We ran MACE-MPA-0 (machine-learned potential) on WO3 (P6/mmm) and found that its min. optical phonon freq. at Γ (imag. as negative) is -124.5 cm^-1.